## (010)-oriented Pb3SnSe4 surface [C2/m], 8.6 Å thin film
GGA-PBEsol results
specific surface energy: 0.3 J m⁻²

## Fe5Ge3 [P6_3/mcm], cobalt-for-iron substitution (8-fold site), 1 out of 20
r2SCAN meta-GGA results
remark: doubtful: the cells may differ in a second way, such as a distortion that only some of them made, so their differences needn't come from the stated change
total spin magnetic moment of the cell: 43.94 Bohr magnetons

## Sr2Ag4TeS3 [Amm2]
GGA-PBEsol results
remark: doubtful: it relaxed to a cell whose proportions differ from the given one's by over 8%
directionally averaged hole effective mass (harmonic mean): 0.680 m₀
highest zone-center phonon frequency of the computed cell: 234.9 1/cm
enthalpy of mixing ΔH_mix from the I4/mmm end members SrAg2Te2 and SrAg2S2: 23.48 meV/atom

## BaLa3Sr4Zn2 [Amm2]
SevenNet-l3i5 (machine-learned potential) results
transverse sound velocity vt of the polycrystalline aggregate: 1.583 km s⁻¹
Debye temperature from elastic constants: 151.8 K

## (001)-oriented SnGe surface [Pmma], 18.5-Å-thick slab passivated with hydrogen
optPBE-vdW results
remark: doubtful: it includes the strain energy of another functional's geometry
excess energy per unit surface area vs. the bulk and free H2 molecules: 0.972 J m⁻²

## B1 NbC, lead-for-niobium substitution, 1 out of 16
MACE-MPA-0 (machine-learned potential) results
ΔE_sub: 6.2 eV

## KYSiS4 [P2_1], barium-for-yttrium substitution, 1 out of 4
r2SCAN meta-GGA results
ΔE_sub: 2.3 eV

## SnO2 [Fd-3m]
r2SCAN meta-GGA results
ΔEf: -1.6 eV/atom
experiment: SnO2 (P42/mnm): formation enthalpy -577.6 kJ/mol (298 K)

## NbReS2Te2 [Imm2], neutral tellurium vacancy (next to 2 Nb and 1 Re), 36-site supercell
HISS results
DOS near EF (about ±0.4 eV): 0.287 states/eV per atom

## SrCa2Te3 [P-3m1], antimony-for-tellurium substitution (next to 3 Ca and 3 Sr), 1 out of 12
r2SCAN meta-GGA results
remark: doubtful: the moment doesn't fit the electron count, so bands are partly filled on this k-mesh
total spin magnetic moment of the cell: 0.889 Bohr magnetons
largest local spin magnetic moment μ_spin: 0.417 Bohr magnetons

## In3LaY2Ga3 [Amm2]
r2SCAN meta-GGA results
atomic volume: 24 Å³/atom

## geikielite (MgTiO3), iridium-for-magnesium substitution, 1 out of 8
rSCAN results
remark: doubtful: it includes the strain energy of another functional's geometry
ΔE_sub: 7.2 eV